Simulation summary

SrGa2O4 [P21] was studied in DFT (r2SCAN), where its E_above_hull equals 7 meV/atom, its cohesive energy of the solid equals 5.14 eV per atom and its density ρ equals 4.78 g cm⁻³. LiTlPb2I6 [R3] was studied in r2SCAN+rVV10, where its Tl 6s electron count per atom (filled states) equals 2.0, its VBM-referenced center of mass of the occupied Tl 6s partial DOS equals -3.91 eV, its Tl 6p electron count per atom (filled states) equals 1.0, its Pb 6s electron count per atom (filled states) equals 2.0, its VBM-referenced center of mass of the occupied Pb 6s partial DOS equals -7.16 eV and its Pb 6p electron count per atom (filled states) equals 1.6. Within DFT (r2SCAN), LaIn intermetallic [P4/mmm] is found to have an In 5p electron count per atom (filled states) of 2.0 and a barycentre of the filled part of the In 5p band referenced to the Fermi energy of -1.41 eV. Within r2SCAN+rVV10, calcium phosphide (Ca2P) [Fm-3m] is found to have an average Bader charge of Ca of 1.29 e and an average Bader charge of P of -2.58 e. Within DFT (r2SCAN), AcAg2Ge2 [I4/mmm] is found to have an average Bader charge of Ac of 1.73 e, an average Bader charge of Ag of -0.29 e and an average Bader charge of Ge of -0.58 e. CaCrO(AsO4) [P212121] was studied in r2SCAN+U, where its EFG V_zz (Ca) equals -5.50 ×10²¹ V/m², its asymmetry parameter of the electric field gradient at Ca equals 0.28, its Ca NQCC (absolute value) equals 5.43 MHz, its highest nuclear quadrupole resonance frequency of calcium equals 1.15 MHz, its EFG V_zz (Cr) equals -11.0 ×10²¹ V/m² and its asymmetry parameter of the electric field gradient at Cr equals 0.09. Within r2SCAN+rVV10, rubidium magnesium bromide (Rb3MgBr5) [I4/mcm] is found to have a Rb 4p electron count per atom (filled states) of 6.0, a VBM-referenced center of mass of the occupied Rb 4p partial DOS of -9.45 eV, a Br 4p electron count per atom (filled states) of 5.8 and a VBM-referenced center of mass of the occupied Br 4p partial DOS of -1.43 eV. Cs3CeBi2Se6 [C2/m] was studied in r2SCAN+rVV10, where its J_s equals 0.029 T.